Calculated properties

Ga3BP4 (Amm2)
functional: PBEsol+D3
remark: doubtful: it includes the strain energy of another functional's geometry
mixing enthalpy with respect to P42/mnm GaP and P42/mnm BP: 155.6 meV atom⁻¹